Simulation summary

SiO2 glass of ordinary density modelled by the bond-switching method, one NH3 molecule, most stable site in a single supercell, center 2.36 Å from the nearest unperturbed host atom, shortest guest–host distance d(N–Si) = 2.00 Å
functional: rev-vdW-DF2 on r2SCAN+rVV10 geometries
remark: not checked against measurements; the glass is a bond-switching model
E_sol (vs. free gas, < 0 if bound): -0.73 eV

fluorosilicate glass (SiOF) with 7% F (modelled as Si36F8O68), one H2 molecule, at one cell's lowest site, centred 2.97 Å from the nearest atom of the undisturbed glass, closest contact H to F 2.71 Å
functional: PBE0-D3(BJ) on r2SCAN+rVV10 geometries
remark: not checked against measurements; the glass is a bond-switching model
E_sol (vs. free gas, < 0 if bound): -0.14 eV

Pd2Si in P-62m, O trapped at a vacancy of Si, the lowest of the inequivalent Si sites, O next to 1 Si, host Si displaced off the lattice sites, including the vacancy's formation, O taken from O2 gas, removed Si referred to the pure element
functional: r2SCAN
remark: not checked against measurements
solution energy without ZPE correction: 1.12 eV
heat of solution with zero-point correction: 1.13 eV

molybdenum interstitial in amorphous Ta2O5, charge state +4, E_F at midgap, averaged over the lowest-energy site of each cell
functional: PBEsol on r2SCAN geometries
remark: not checked against measurements; a learned potential made the glass
solution energy with bulk molybdenum as the reference state: -1.05 eV
E_sol (ref. free Mo atom): -8.17 eV

tetragonal tungsten silicide (WSi2) in No. 139, Na at an interstitial site (Na_i)
functional: RPBE on r2SCAN geometries
remark: not checked against measurements; may not be converged with the cell's size; it pushes an atom of Si off its site
impurity formation energy of Na with μ_Na = E_bulk(Na): 8.06 eV

SiOCN (amorphous, 11 at% H, model formula Si40O40N18C10H14), one NH3 molecule, most stable site in a single supercell, center 2.33 Å from the nearest unperturbed host atom, shortest guest–host distance d(N–Si) = 2.01 Å
functional: r2SCAN+rVV10
remark: not checked against measurements; the glass is a bond-switching model
E_sol (vs. free gas, < 0 if bound): -0.89 eV
vibrational zero-point contribution to the solution energy E_sol: 0.16 eV

CoSi2 in Fm-3m, Cu on Co's site
functional: r2SCAN
remark: not checked against measurements
E_sol(Cu), μ_Cu = E_bulk(Cu), μ_Co = E_bulk(Co): 1.07 eV

orthorhombic molybdenum carbide (Mo2C) in No. 60, Ni incorporated on the Mo sublattice (Ni_Mo)
functional: RPBE on r2SCAN geometries
remark: not checked against measurements
E_sol(Ni), μ_Ni = E_bulk(Ni), μ_Mo = E_bulk(Mo): 1.09 eV

cubic Nb in No. 229, Si at an interstitial site (Si_i)
functional: optB86b-vdW on r2SCAN geometries
remark: not checked against measurements
impurity formation energy of Si with μ_Si = E_bulk(Si): 1.71 eV

orthorhombic titanium silicide (TiSi2) in No. 70, Au incorporated on the Ti sublattice (Au_Ti), rich conditions defined by equilibrium with the elemental solids or by vacancy formation energies falling to zero, other intermetallic or compound phases disregarded
functional: r2SCAN
remark: not checked against measurements
defect formation energy of dissolved Au, Ti-rich chemical potentials, bulk Au reference: 3.23 eV
defect formation energy of dissolved Au, Si-rich chemical potentials, bulk Au reference: 1.64 eV

amorphous-phase HfSiO4, one H2 molecule, most stable site in a single supercell, center 3.12 Å from the nearest unperturbed host atom, shortest guest–host distance d(H–O) = 2.76 Å
functional: r2SCAN on r2SCAN+rVV10 geometries
remark: not checked against measurements; a learned potential made the glass
E_sol (vs. free gas, < 0 if bound): -0.07 eV

OSG network (SiCOH) of composition Si22C22O33H66 with as many CH3 groups as silicon atoms, one H2 molecule, guest in the most stable position of one cell, its centre 2.7 Å from the nearest atom of the empty glass, nearest guest–host pair H–H at 2.46 Å
functional: rev-vdW-DF2 on r2SCAN+rVV10 geometries
remark: not checked against measurements; the glass is a bond-switching model
E_sol (vs. free gas, < 0 if bound): -0.14 eV